Computed values

Task: estimate the HSE06 result for Os on Zr's site in monoclinic ZrO2 (P21/c) (net spin 2 μB at charge 0 and 1 μB at charge -1) (remark: the host also self-traps holes; such values missed their lab check).
Answer: PL FWHM (0 K, hole capture, initial charge -1) 0.51 eV

Task: estimate the LC-ωPBE-D3(BJ)/SMD//B3LYP-D4 result for Si–O bond cleavage in the low-k organosilicate cluster model Si(CH3)(OH)2–OSiH3 by HF2⁻ with NH4⁺ in aqueous solution (associative reaction path, 1 M etchant as a preformed complex, 3 added explicit waters) (remark: this method missed its lab check; the change with temperature is unreliable).
Answer: common logarithm of the transition-state theory (TST) rate per bond per second with 1 molar pre-associated etchant at 80 °C -0.1

Task: estimate the RPBE + Boltzmann transport result for delta-CW (remark: the same calculation in r2SCAN missed its lab check).
Answer: a-axis phonon-limited resistivity at 673 K 39.7 μΩ-cm, c-axis phonon-limited resistivity at 673 K 38.8 μΩ-cm and orientationally averaged phonon-limited resistivity at 673 K 39.4 μΩ-cm

Task: estimate the r2SCAN ΔSCF on r2SCAN+rVV10 geometries result for a Cl atom (in Cl3Hf; bonded to Hf, and to Si of the surface; one of 2 alike) of reacted HfCl4 (split into Cl3Hf (on Co and Si) and Cl (on Co and Si)) on bare CoSi2(111), ending in a Si-Co-Si trilayer (coverage 0.91 per nm²) (remark: its lab check passed, but had no case like this; other products may be lower).
Answer: Cl 2p3/2 core-level binding energy (CLBE, Fermi-level reference, aligned to one measured peak) 198.77 eV